DFT results

At the HSE06 on r²SCAN geometries level, an O atom (neighbours Ga at 1.85 Å (which has 4 O), Ga at 1.85 Å (4 O), In at 2.21 Å (5 O); 3.04 Å from the defect) at an O vacancy (charge +1; the missing O was bonded to 1 In and 3 Zn; nearest metals Zn at 1.9 Å, Zn at 2.1 Å, In at 2.1 Å, Zn at 2.5 Å and Ga at 3.3 Å) in amorphous InGaZnO₄ (remark: a learned potential made the glass; it may ionize in a larger cell; this form is never the stable one in HSE06) shows a N_s↑ − N_s↓ in the atom's PAW sphere of 0.005 electrons and an atomic p spin population (PAW sphere) of 0.034 electrons.